Simulation summary

Q: What does RPBE ΔSCF on r2SCAN+rVV10 geometries give for a Se atom (bonded to 2 H, and to Cu of the surface) of intact adsorbed H2Se on clean Cu(111) (adsorbate coverage of 1.14 per nm²) (remark: its lab check passed, but had no case like this; its calibration, in a metal, may not carry over)?
A: The core-level Se 3d5/2 binding energy (from the Fermi level, calibrated to one measured line) is 56.07 eV.